Simulation summary

C diffusion along the Σ3 (112)[1-10] symmetric tilt grain boundary in fcc Cu / DFT (PBEsol) (remark: the same calculation in r2SCAN missed its lab check) / segregation energy from its most stable site in bulk Cu (negative if bound): -0.61 eV